DFT-r2SCAN gives trigonal Rb2Ga2Sb2O7 (space group #164) a formation energy of -1.85 eV/atom.
DFT-HSE06 gives triclinic C12H16N2O (space group #2) a calculated least direct gap of 3.78 eV and a calculated band gap with spin-orbit coupling of 3.75 eV.
DFT-r2SCAN predicts that orthorhombic Hg2ZnO3 (space group #36) has a mean Bader basin volume (Hg) of 21.0 Å³, a mean Bader basin volume (Zn) of 10.8 Å³ and a mean Bader basin volume (O) of 13.2 Å³.
DFT-r2SCAN predicts that orthorhombic SrCa2Zn4 (space group #71) has an absorption of a small sphere in water (400 to 700 nm) of 40 μm²/μm³ and an absorption of a small sphere in water (700 to 1350 nm) of 5.1 μm²/μm³.
DFT-r2SCAN predicts that cubic Fr2KPbF6 (space group #225) has a nearest neighbours (Pb–F) of 2.24 Å, a nearest neighbours (K–F) of 2.56 Å and a nearest neighbours (Fr–F) of 3.40 Å.
DFT-r2SCAN predicts that tetragonal V2CoRh (space group #123) has a mean Bader charge (V) of 0.94 e, a mean Bader charge (Co) of -0.86 e and a mean Bader charge (Rh) of -1.02 e.
r2SCAN+rVV10 gives trigonal Cs3Rb2KAs2 (space group #156) an electron effective mass of 0.20 m_e.
DFT-r2SCAN gives tetragonal Ta5Nb4Au (space group #123) a colour CIELAB (L*) of 77, a colour CIELAB (a*) of 3, a colour CIELAB (b*) of 4 and a colour CIELAB (C*) of 5.